Simulation summary

Zn2SiO4 (amorphous), reaction Si-O + HF → Si-F + H-O of one molecule with one Si-O bond, at one 1.64 Å bond picked for a low transition state, with the attacked Si bonded to 4 O, and the leaving O to 1 Si and 2 Zn at angles of 108° and 125° to the bond, at the transition state
functional: r²SCAN+rVV10
remark: a learned potential made the glass; other bonds change too; a higher saddle may lie on the way
Si···O separation of the attacked centre and the leaving atom: 1.74 Å
separation between the Si under attack and the incoming molecule's F: 1.99 Å
distance between the attacking molecule's fluorine and the transferring hydrogen: 1.97 Å
leaving O–transferred H separation: 0.98 Å

organosilicate glass (SiCOH) with CH3/Si = 1 (Si22C22O33H66 model), reaction Si-O + HF → Si-F + H-O of one molecule with one Si-O bond, at the product geometry following scission of a representative 1.63 Å bond in a 133° Si–O–Si linkage, attacked Si originally attached to 3 O and 1 C, leaving-group O to 2 Si
functional: r²SCAN+rVV10
remark: the glass is a bond-switching model
Si···O separation of the attacked centre and the leaving atom: 3.26 Å
separation between the Si under attack and the incoming molecule's F: 1.60 Å
distance between the attacking molecule's fluorine and the transferring hydrogen: 2.97 Å
leaving O–transferred H separation: 0.97 Å

Si4O5N2 (amorphous), reaction Si-O + H2O → Si-OH + H-O of one molecule with one Si-O bond, product structure, for one Si–O bond (1.65 Å, Si–O–Si angle 91°) chosen for a low-lying TS, with 2 O and 2 N around the attacked Si and 2 Si around the leaving O
functional: r²SCAN+rVV10
remark: a learned potential made the glass
Si···O separation of the attacked centre and the leaving atom: 2.51 Å
separation between the Si under attack and the incoming molecule's O: 1.64 Å
distance between the attacking molecule's oxygen and the transferring hydrogen: 3.29 Å
leaving O–transferred H separation: 0.97 Å

SiO2 (amorphous), reaction Si-O + HCl → Si-Cl + H-O of one molecule with one Si-O bond, single site picked for low TS energy, d(Si–O) = 1.63 Å, attacked Si coordination 4 O, leaving O coordination 2 Si, ∠Si–O–Si = 122°, results for the product
functional: r²SCAN+rVV10
remark: a learned potential made the glass
Si···O separation of the attacked centre and the leaving atom: 3.28 Å
separation between the Si under attack and the incoming molecule's Cl: 2.05 Å
distance between the attacking molecule's chlorine and the transferring hydrogen: 2.52 Å
leaving O–transferred H separation: 0.96 Å

BPSG (Si28B6P4O75 model, Si:B:P = 14:3:2), reaction Si-O + H2O → Si-OH + H-O of one molecule with one Si-O bond, at one 1.65 Å bond picked for a low product, with the attacked Si bonded to 4 O, and the leaving O to 1 P and 1 Si at an angle of 137° to the bond, with the molecule beside it, before it reacts
functional: r²SCAN+rVV10
remark: the glass is a bond-switching model
Si···O separation of the attacked centre and the leaving atom: 1.65 Å
separation between the Si under attack and the incoming molecule's O: 4.52 Å
distance between the attacking molecule's oxygen and the transferring hydrogen: 0.97 Å
leaving O–transferred H separation: 3.21 Å

Hf2Si2O5N2 (amorphous), reaction Si-O + HF → Si-F + H-O of one molecule with one Si-O bond, at one 1.59 Å bond picked as typical, with the attacked Si bonded to 2 O and 2 N, and the leaving O to 1 Si and 1 Hf at an angle of 171° to the bond, with the molecule beside it, before it reacts
functional: r²SCAN+rVV10
remark: a learned potential made the glass; other bonds change too
Si···O separation of the attacked centre and the leaving atom: 1.59 Å
separation between the Si under attack and the incoming molecule's F: 4.87 Å
distance between the attacking molecule's fluorine and the transferring hydrogen: 0.96 Å
leaving O–transferred H separation: 4.21 Å

Si2N2O (amorphous), reaction Si-O + HBr → Si-Br + H-O of one molecule with one Si-O bond, at the product geometry following scission of a representative 1.64 Å bond in a 126° Si–O–Si linkage, attacked Si originally attached to 1 O and 3 N, leaving-group O to 2 Si
functional: r²SCAN+rVV10
remark: a learned potential made the glass; other bonds change too
Si···O separation of the attacked centre and the leaving atom: 3.73 Å
separation between the Si under attack and the incoming molecule's Br: 2.30 Å
distance between the attacking molecule's bromine and the transferring hydrogen: 2.75 Å
leaving O–transferred H separation: 0.97 Å

amorphous SiO_x (x = 1.75) in a supercell of composition Si40O70, reaction Si-O + HF → Si-F + H-O of one molecule with one Si-O bond, at one 1.63 Å bond picked for a low product, with the attacked Si bonded to 4 O, and the leaving O to 2 Si at an angle of 139° to the bond, in the product
functional: r²SCAN+rVV10
remark: the glass is a bond-switching model
Si···O separation of the attacked centre and the leaving atom: 3.40 Å
separation between the Si under attack and the incoming molecule's F: 1.58 Å
distance between the attacking molecule's fluorine and the transferring hydrogen: 2.85 Å
leaving O–transferred H separation: 0.97 Å

methyl-terminated OSG (SiCOH) with Me/Si ≈ 0.33 (Si30C10O55H30 cell), reaction Si-O + HCl → Si-Cl + H-O of one molecule with one Si-O bond, TS, one site selected for a low TS, site geometry: d(Si–O) = 1.65 Å, ∠Si–O–Si = 122°, neighbors: 3 O + 1 C (attacked Si), 2 Si (leaving O)
functional: r²SCAN+rVV10
remark: the glass is a bond-switching model
Si···O separation of the attacked centre and the leaving atom: 1.94 Å
separation between the Si under attack and the incoming molecule's Cl: 2.32 Å
distance between the attacking molecule's chlorine and the transferring hydrogen: 2.09 Å
leaving O–transferred H separation: 0.98 Å

SiO2 glass with six Si atoms per OH group (represented by Si36O75H6), reaction Si-O + HF → Si-F + H-O of one molecule with one Si-O bond, at one 1.62 Å bond picked for a low product, with the attacked Si bonded to 4 O, and the leaving O to 2 Si at an angle of 138° to the bond, with the molecule beside it, before it reacts
functional: r²SCAN+rVV10
remark: the glass is a bond-switching model
Si···O separation of the attacked centre and the leaving atom: 1.62 Å
separation between the Si under attack and the incoming molecule's F: 3.63 Å
distance between the attacking molecule's fluorine and the transferring hydrogen: 0.95 Å
leaving O–transferred H separation: 3.77 Å

amorphous HfSiO4, reaction Si-O + H2O → Si-OH + H-O of one molecule with one Si-O bond, at one 1.62 Å bond picked as typical, with the attacked Si bonded to 4 O, and the leaving O to 2 Si at an angle of 140° to the bond, at the transition state
functional: r²SCAN+rVV10
remark: a learned potential made the glass; the highest of 2 saddles
Si···O separation of the attacked centre and the leaving atom: 1.89 Å
separation between the Si under attack and the incoming molecule's O: 1.74 Å
distance between the attacking molecule's oxygen and the transferring hydrogen: 1.59 Å
leaving O–transferred H separation: 1.00 Å

porous organosilica glass (SiCOH) with Me/Si = 2/3 (simulation cell: Si27C18O45H54), reaction Si-O + HF → Si-F + H-O of one molecule with one Si-O bond, for a single Si–O bond of 1.62 Å chosen as representative, the attacked Si having 3 O and 1 C nearest neighbours and the leaving O having 2 Si subtending 141°, molecule adjacent prior to reaction
functional: r²SCAN+rVV10
remark: the glass is a bond-switching model
Si···O separation of the attacked centre and the leaving atom: 1.65 Å
separation between the Si under attack and the incoming molecule's F: 3.56 Å
distance between the attacking molecule's fluorine and the transferring hydrogen: 0.95 Å
leaving O–transferred H separation: 1.68 Å

borosilicate glass with four B to 15 Si (modelled as Si30B8O72), reaction Si-O + HF → Si-F + H-O of one molecule with one Si-O bond, at one 1.63 Å bond picked as typical, with the attacked Si bonded to 4 O, and the leaving O to 2 Si at an angle of 126° to the bond, in the product
functional: r²SCAN+rVV10
remark: the glass is a bond-switching model
Si···O separation of the attacked centre and the leaving atom: 3.00 Å
separation between the Si under attack and the incoming molecule's F: 1.61 Å
distance between the attacking molecule's fluorine and the transferring hydrogen: 2.16 Å
leaving O–transferred H separation: 0.96 Å

CaMgSi2O6 (amorphous), reaction Si-O + H2O → Si-OH + H-O of one molecule with one Si-O bond, single site picked for low TS energy, d(Si–O) = 1.7 Å, attacked Si coordination 5 O, leaving O coordination 2 Si, ∠Si–O–Si = 126°, results for the product
functional: r²SCAN+rVV10
remark: a learned potential made the glass; other bonds change too
Si···O separation of the attacked centre and the leaving atom: 2.73 Å
separation between the Si under attack and the incoming molecule's O: 1.74 Å
distance between the attacking molecule's oxygen and the transferring hydrogen: 3.00 Å
leaving O–transferred H separation: 0.98 Å

Y2Si2O7 (amorphous), reaction Si-O + H2O → Si-OH + H-O of one molecule with one Si-O bond, at one 1.62 Å bond picked for a low transition state, with the attacked Si bonded to 4 O, and the leaving O to 1 Si and 2 Y at angles of 94° and 126° to the bond, in the product
functional: r²SCAN+rVV10
remark: a learned potential made the glass; other bonds change too; the attacked bond doesn't fully break
Si···O separation of the attacked centre and the leaving atom: 1.74 Å
separation between the Si under attack and the incoming molecule's O: 1.83 Å
distance between the attacking molecule's oxygen and the transferring hydrogen: 2.04 Å
leaving O–transferred H separation: 0.97 Å

amorphous Al2SiO5, reaction Si-O + H2O → Si-OH + H-O of one molecule with one Si-O bond, at one 1.6 Å bond picked as typical, with the attacked Si bonded to 4 O, and the leaving O to 2 Si at an angle of 137° to the bond, with the molecule beside it, before it reacts
functional: r²SCAN+rVV10
remark: a learned potential made the glass; other bonds change too
Si···O separation of the attacked centre and the leaving atom: 1.60 Å
separation between the Si under attack and the incoming molecule's O: 2.90 Å
distance between the attacking molecule's oxygen and the transferring hydrogen: 1.04 Å
leaving O–transferred H separation: 2.91 Å